DFT results

## GaB2P2Sb (space group P3m1)
SevenNet-l3i5 (machine-learned potential) results
volume: 16.4 Å³ per atom